compound  symmetry  system  method  result  measured
ZnBeTe2  I-42d, tetragonal  temperature: 300  r²SCAN+rVV10  lattice thermal conductivity along c at 300 K by the Boltzmann equation in r2SCAN 15.91 W/(m K)  -
ScHfN2  Pmmn, orthorhombic  -  DFT-r2SCAN  plasma energy in r2SCAN 6.45 eV; resistivity at 300 K of a square wire 8 nm wide in r2SCAN 20.0 μΩ cm; phonon-limited resistivity at 77 K by Ziman's formula in r2SCAN 0.90 μΩ cm; Drude lifetime of the electrons at 300 K in r2SCAN 9.7 fs; rise of the phonon-limited resistivity with temperature at 300 K in r2SCAN 0.471 % per K; ratio of the highest to the lowest resistivity by direction in r2SCAN 1.19  -
ZrPtSi  F-43m, cubic  carriers: holes  a model fitted to full electron-phonon transport (PBEsol, on bands fitted to HSE06's, with spin-orbit coupling)  best power factor with holes, as a mean over directions, by a model fitted to full matrix elements 24 μW/(cm K²)  -
PtS  P42/mmc  temperature: 300, mass of: S, mass: 79.0  Boltzmann equation in r²SCAN, with S's mass set to 79  share of the lattice thermal conductivity that is tunnelling between modes at 300 K by the Boltzmann equation in r2SCAN, with one element's mass changed 0.13 %; share of the heat-carrying phonons' scattering that is by four-phonon collisions at 300 K by the Boltzmann equation in r2SCAN, with one element's mass changed 7.5 %; free path beyond which half of the heat is carried at 300 K by the Boltzmann equation in r2SCAN, with one element's mass changed 224.6 nm; lattice thermal conductivity along a at 300 K by the Boltzmann equation in r2SCAN, with one element's mass changed 53.67 W/(m K); lattice thermal conductivity along b at 300 K by the Boltzmann equation in r2SCAN, with one element's mass changed 53.67 W/(m K); lattice thermal conductivity along c at 300 K by the Boltzmann equation in r2SCAN, with one element's mass changed 51.01 W/(m K)  -
LiIn2GeAs  R3m  -  Meep, on r²SCAN+rVV10  wire-grid extinction ratio at 365 nm 51.9 dB; wire-grid transmittance at 365 nm 60 %  -
CdZnSeS  R3m, rhombohedral  -  full matrix elements in PBEsol, on HSE06's bands  electron mobility from full matrix elements 590 cm²/(V s)  -
orthorhombic beryllium silicon nitride  -  -  r²SCAN+rVV10  net magnetic moment 0.0 μB/atom  -
LiAgCl2  Fd-3m, cubic  -  r²SCAN+rVV10  formation energy -1.4 eV/atom  -
YAg2Zn2(AsO4)3  I4_1/acd, tetragonal  -  DFT-r2SCAN  calculated band gap 1.7 eV  -
Ba(IO3)2  P21/c  -  r²SCAN+rVV10  formation energy -1.1 eV/atom  Ba(IO3)2 (C2/c): formation enthalpy = -997.5 kJ/mol, or -1.149 eV/atom (298 K)
post-perovskite ferric oxide  Cmcm, orthorhombic  wavelength: 193  HSE06 with independent particles, at long wavelengths  long-wave refractive index by independent particles on HSE06's bands 2.42; long-wave birefringence by independent particles on HSE06's bands 0.217  Fe2O3 (haematite, R-3c): size of the birefringence = 0.28 (at 589 nm); Fe2O3 (hematite, R-3c): refractive index = 3.04 (at 589.3 nm)
Sc3Si2B4  P-62m, hexagonal  spin-orbit: if heavy  DFT-r2SCAN  phonon-limited resistivity at 300 K along the best direction in r2SCAN, with any correction for spin-orbit coupling 9.26 μΩ cm; ratio of the highest to the lowest resistivity by direction in r2SCAN, with any correction for spin-orbit coupling 1.51; phonon-limited resistivity at 77 K by Ziman's formula 0.45 μΩ cm; rise of the phonon-limited resistivity with temperature at 300 K in r2SCAN, with any correction for spin-orbit coupling 0.482 % per K; Drude lifetime of the electrons at 300 K in r2SCAN, with any correction for spin-orbit coupling 24.3 fs; plasma energy in r2SCAN, with any correction for spin-orbit coupling 4.39 eV  -